Q: What does DFT-r2SCAN give for an O atom (bonded to 1 Ga and 3 Zn; 2.75 Å from the defect) at interstitial H (charge -1; as H on metal; nearest metals Zn at 1.8 Å, In at 2.0 Å, Zn at 2.1 Å, Ga at 3.1 Å and Ga at 3.4 Å) in amorphous InGaZnO4 quenched at 3 K/ps (remark: such values missed their lab check; a learned potential made the glass; usually not the lowest form at this charge; includes a lasting rearrangement of the glass)?
A: The C_Q(¹⁷O) is 2.71 MHz and the η (EFG) is 0.55.